{"compound": "decomposition of surface-bound cyclo[C(CH(CH₃)₂)CH(O)CHC(CH₂)CHCH] to adsorbed cyclo[C(C(CH₃)₂)CH(O)CHC(CH₂)CHCH] and adsorbed H over Ru(0001)", "method": "harmonic transition-state theory on RPBE//rev-vdW-DF2", "log10 of the forward rate constant in s⁻¹ (200 °C)": 4.4, "log10 of the forward rate constant in s⁻¹ (300 °C)": 6.0, "log10 of the forward rate constant in s⁻¹ (400 °C)": 7.1, "log10 of the backward rate constant in s⁻¹ (300 °C, per site at unit coverages)": 7.9}
{"compound": "surface reaction MoO₂(C₂H₅)Cl* + H* ⟶ MoO₂Cl* + C₂H₆* on the Mo(110) slab", "method": "harmonic transition-state theory on rev-vdW-DF2", "remark": "this method missed its lab check on barriers; further bonds break past the saddle", "log10 of the forward rate constant in s⁻¹ (200 °C, per site at unit coverages)": 0.2, "log10 of the forward rate constant in s⁻¹ (300 °C, per site at unit coverages)": 2.6, "log10 of the forward rate constant in s⁻¹ (400 °C, per site at unit coverages)": 4.2, "log10 of the backward rate constant in s⁻¹ (300 °C, per site at unit coverages)": 5.1}